## La4SbS7 (P-4m2)
r2SCAN meta-GGA results
formation energy: -2.01 eV/atom

## SnTiPtSe6 (P-31c)
r2SCAN+D3(BJ) results
density: 6.463 g/cm³
mean distance to the nearest neighbour: 2.549 Å
lattice constant a: 6.395 Å
lattice constant c: 12.12 Å

## high-pressure clinoenstatite (magnesium metasilicate)
r2SCAN meta-GGA results
lattice constant a: 9.375 Å
lattice constant b: 8.799 Å
lattice constant c: 4.987 Å
density: 3.318 g/cm³
mean distance to the nearest neighbour: 1.699 Å
β of the conventional cell: 102.3 °
experiment: MgSiO3 (orthorhombic): density = 3.198 g/cm³ (single crystal, 298 K, X-ray density)

## rhombohedral SrMgPd4Sn2 (#166)
WC results
calculated band gap: 0.00 eV

## CuAgBiF8 (Cm), -2.25% uniaxial strain along [100]
r2SCAN meta-GGA results
lattice constant a: 9.074 Å
lattice constant b: 7.167 Å
lattice constant c: 4.957 Å
density: 5.576 g/cm³
mean distance to the nearest neighbour: 1.955 Å
shortest distance from F to its first shell of neighbours: 1.847 Å

## 2H-tantalum diselenide (#194), -1% uniaxial strain parallel to [11-20]
HSE06+D3(BJ) results
density of states within about 0.2 eV of the Fermi level: 0.652 states/eV per atom

## tetragonal TiMnRh2 (#123)
GGA-PBEsol results
remark: not the ground state
lowest optical phonon at the zone centre (negative if imaginary): 147.2 cm⁻¹

## V4AuAlSi2 (P-6m2)
r2SCAN meta-GGA results
formation energy: 0.10 eV/atom

## cubic SiC2N4 (#224), ε_biax = +2.4% in the (111) plane
G0W0+BSE results
binding energy of the lowest direct exciton: 2.058 eV

## tetragonal Hf2NiRh (#123)
r2SCAN-L results
volume: 16.6 Å³/atom

## monoclinic CsCuAs (#12), ε_biax = -1% in the (100) plane
r2SCAN meta-GGA results
remark: doubtful: the k-mesh, or the interpolation on it, may be too coarse
energy relative to the unstrained cell: 1.419 meV/atom
mean in-plane stress, positive in tension: -0.617 GPa

## rhombohedral In2Al5P5Sb2 (#160)
GGA-PBEsol results
calculated smallest direct gap: 0.374 eV

## trigonal ordered Cs0.5Rb0.5CdSb0.5P0.5 (#164)
r2SCAN meta-GGA results
volume: 35.6 Å³/atom

## cubic Ti7GaN2 (#225)
r2SCAN meta-GGA results
volume: 14.1 Å³/atom

## tetragonal Lu3ZnN (#123)
WC results
density of states within about 0.2 eV of the Fermi level: 0.908 states/eV per atom

## Sr2RhPtSi2 (P-4m2), on the lattice of Sr2RhCoSi2
vdW-DF3-opt2 results
density of states within about 0.2 eV of the Fermi level: 0.351 states/eV per atom

## rhombohedral K5AgAs2 (#166), fixed Rb5AgAs2 cell
GGA-PBEsol results
bulk modulus: 11 GPa

## rhombohedral LiRuO3 (#161)
AM05 results
density of states within about 0.4 eV of the Fermi level: 0.605 states/eV per atom

## rhombohedral Zr3Si3N8 (#146)
GGA-PBEsol results
volume: 11.7 Å³/atom

## monoclinic ordered Hf0.5Zr0.5Se1.75Te0.25 (#8), under 1.5 GPa
rVV10 results
density of states within about 0.4 eV of the Fermi level: 0.184 states/eV per atom

## monoclinic Sc5In3 (#12)
r2SCAN meta-GGA results
calculated band gap: 0.00 eV

## cubic KLaHfTiO6 (#216)
TASK results
remark: doubtful
electron effective mass: 0.75 m_e

## tetragonal Fe3Co3Ni (#107), ε_biax = +2.4% in the (110) plane
EAM (force field) results
volume: 11.3 Å³/atom

## orthorhombic zinc telluride (#62)
r2SCAN meta-GGA results
longest distance from Te to its first shell of neighbours: 2.617 Å

## Sn3Te (P4/mmm)
HSE06 hybrid DFT results
remark: doubtful
density of states within about 0.2 eV of the Fermi level: 0.370 states/eV per atom
mean Fermi velocity: 9.866 10⁵ m/s

## monoclinic ZrWV2C4 (#12)
PET-OMat-S (machine-learned potential) results
lowest optical phonon at the zone centre (negative if imaginary): 61.16 cm⁻¹

## hexagonal HfMoSi (#189)
r2SCAN meta-GGA results
lattice constant a: 7.025 Å
lattice constant c: 3.453 Å
density: 10.21 g/cm³
mean distance to the nearest neighbour: 2.622 Å

## CaPb4Se5 (I4/m)
PET-OMat-S (machine-learned potential) results
formation energy: -0.85 eV/atom

## hexagonal LaZnSi (#187)
GGA-PBEsol results
bulk modulus: 81 GPa

## rhombohedral CaHgPH (#166)
r2SCAN meta-GGA results
bulk modulus: 57 GPa

## α-krypton difluoride (#139), under 4 GPa
HSE06+D3 results
electron effective mass: 0.92 m_e

## orthorhombic Na2NiO2 (#71), ε_biax = -0.5% in the (100) plane
GGA-PBEsol results
electron effective mass: 1.16 m_e